First-principles data

[r²SCAN] an O vacancy with added 2 H near the interface of amorphous Al2O3 on bixbyite In2O3(001), 5.2 Å into the amorphous Al2O3 from interface 1 (remark: one site in one model; a nearby site is lower; a lower state of another sort isn't counted; a lower structure may be missing; the passivant doesn't stay bonded at the defect; binding against interstitial H probably comes from the glass's unlike sites, not an attraction; includes a wider rearrangement of the stack; not checked against measurements): binding energy (positive if bound) relative to 2 separate atoms of interstitial H 4.9 Å into the amorphous Al2O3 (Fermi level at mid-gap of bixbyite In2O3) = 1.16 eV